r2SCAN meta-GGA gives a Zn atom (bonded to 3 O and 1 H; to 4 O without the defect; 1.78 Å from the defect) at an O vacancy holding one H (charge +1; as H on metal; the missing O was bonded to 2 Ga and 1 Zn; nearest metals Ga at 1.9 Å, Zn at 1.9 Å, Ga at 2.4 Å, Ga at 2.4 Å and Ga at 3.4 Å) in amorphous phase of In-Ga-Zn-O with 2:1:1 cation stoichiometry (remark: not checked against measurements; a learned potential made the glass; without the cell's charged background, about 0.2 eV higher per unit of positive charge; with the core hole its sign may differ) an initial-state Zn 1s core-level shift (CLS) from the mean Zn binding energy in the defect-free film of 0.91 eV and a Zn 1s binding energy shift in the initial-state approximation, relative to the same atom without the defect of 0.75 eV.
r2SCAN meta-GGA predicts that zinc at the (11-23)[1-100] symmetric tilt grain boundary in hcp ruthenium (substituting on the most compressed Ru site, one solute atom per 0.83 nm²) (remark: this method missed its lab check) has a solute segregation energy, referenced to a substitutional site in bulk Ru (negative values favour segregation) of -0.27 eV.